{"formula": "Si3CoPt4", "sg": "C2/m, no. 12", "case": "fixed Fe3CoPt4 cell", "xc": "PBEsol", "density of states within about 0.2 eV of the Fermi level [states/eV per atom]": 0.476}
{"formula": "Fe4CoGa5", "sg": "P4/mmm", "xc": "rev-vdW-DF2", "density of states within about 0.2 eV of the Fermi level [states/eV per atom]": 1.005, "spin polarisation near the Fermi level [%]": -66.02, "largest spin moment on one atom [μB]": 0.700}
{"formula": "Ti2MnIn", "sg": "P4/mmm, no. 123", "case": "at a pressure of 8 GPa", "xc": "LDA", "density of states within about 0.2 eV of the Fermi level [states/eV per atom]": 0.427, "mean Fermi velocity [10⁵ m/s]": 2.606}
{"formula": "K2TaAlO6", "sg": "Fm-3m, no. 225", "case": "-4.5% [001] uniaxial strain, lateral dimensions fixed", "xc": "SOGGA", "density of states within about 0.2 eV of the Fermi level [states/eV per atom]": 0.586, "energy relative to the unstrained cell [meV/atom]": 27.60, "uniaxial stress, positive in tension [GPa]": -17.78}
{"formula": "MgCo2B2", "sg": "I4/mmm, no. 139", "xc": "LDA", "density of states within about 0.2 eV of the Fermi level [states/eV per atom]": 0.280}
{"formula": "Hf2C", "sg": "P-3m1", "xc": "WC", "density of states within about 0.2 eV of the Fermi level [states/eV per atom]": 0.682, "mean Fermi velocity [10⁵ m/s]": 3.313}
{"formula": "CrTl", "sg": "Fd-3m, no. 227", "xc": "r²SCAN", "density of states within about 0.2 eV of the Fermi level [states/eV per atom]": 0.464, "mean Fermi velocity [10⁵ m/s]": 7.720}
{"formula": "U2N2S", "sg": "P-3m1, no. 164", "expt.": "ordered moment = 1.3 μB (for U, 4.2 K)", "xc": "r2SCAN-L", "density of states within about 0.2 eV of the Fermi level [states/eV per atom]": 0.906, "spin polarisation near the Fermi level [%]": 99.89, "largest spin moment on one atom [μB]": 1.977}
{"formula": "Ba2AuCuAs2", "sg": "P-6m2", "case": "at 6 GPa", "xc": "optPBE-vdW", "density of states within about 0.2 eV of the Fermi level [states/eV per atom]": 0.071}
{"formula": "Cu7Ag2", "sg": "P-31m, no. 162", "xc": "r²SCAN", "density of states within about 0.2 eV of the Fermi level [states/eV per atom]": 0.241}
{"formula": "TaPt5", "sg": "P-62m, no. 189", "xc": "PBEsol", "density of states within about 0.2 eV of the Fermi level [states/eV per atom]": 0.686}
{"formula": "Hf3Ti2In3", "sg": "Immm, no. 71", "case": "shear strain of +2.4% between the [001] and [100] directions", "xc": "HSE06", "density of states within about 0.2 eV of the Fermi level [states/eV per atom]": 0.529, "energy relative to the unstrained cell [meV/atom]": 2.754, "shear stress [GPa]": 1.805}